DFT results

Within DFT (PBEsol), Zr₃Ti₃Sn₂Pb (space group P6̄2m) is found to have a bulk elastic modulus of 119 GPa.
Within r2SCAN meta-GGA, Ga2AlSb2P (space group Imm2) is found to have a bulk elastic modulus of 64 GPa.
Ni₃InSn₃ (space group Cm) was studied in MACE-MPA-0 (machine-learned potential), where its bulk elastic modulus equals 91 GPa.
Within DFT (PBEsol), Na₂CdPbO₄ (space group P2/m) is found to have a bulk elastic modulus of 85 GPa.
HfAgSi2 (space group P4/nmm) was studied in HSE06 hybrid DFT, where its bulk elastic modulus equals 129 GPa.
CsCoBr₃ (space group Pm3̄m) was studied in DFT (PBEsol) (remark: not the ground state), where its bulk elastic modulus equals 31 GPa.
Within SevenNet-0 (machine-learned potential), CoIn (space group Pm3̄m) is found to have a bulk elastic modulus of 139 GPa.
Within PET-MAD-S 1.6 (machine-learned potential), Rh₄Zn₃Bi (space group I4/mmm) is found to have a bulk elastic modulus of 161 GPa.
NbLi₇ (space group Fm3̄m) was studied in DFT (PBEsol) (remark: doubtful: the cell is unstable against strain in DFT), where its bulk elastic modulus equals 23 GPa.
Within PET-MAD-S 1.6+D3(BJ) (machine-learned potential), Cs₄MgCdPb₂ (space group C2/m) is found to have a bulk elastic modulus of 9 GPa.
MoSnS2Se2 (space group C2/m) (on the lattice of HfSnS2Se2) was studied in r²SCAN+rVV10, where its bulk elastic modulus equals 18 GPa.
Within rigid-ion Morse (force field), AlFeO₃ (space group R3̄c) is found to have a bulk elastic modulus of 204 GPa.
CsRbOsO₄ (space group I4̄) was studied in HSE06 hybrid DFT, where its bulk elastic modulus equals 14 GPa.
Sr₂SeI₂ (space group R3̄m) was studied in r²SCAN+D3(BJ), where its bulk elastic modulus equals 18 GPa.
Within DFT (PBEsol), NaLaRuH₆ (space group F4̄3m) is found to have a bulk elastic modulus of 63 GPa.
Sr2TiPtO6 (space group P4/mbm) was studied in MACE-MPA-0 (machine-learned potential), where its bulk elastic modulus equals 159 GPa.